crystal	space group	system	theory	work function Φ [eV]
Rh3Sn4	R-3m	(10-11) surface, 7.0 Å film	PBEsol	4.40
(001)-oriented Ti3Ga2N surface	P4132	d_slab = 10.2 Å	r2SCAN+rVV10	3.87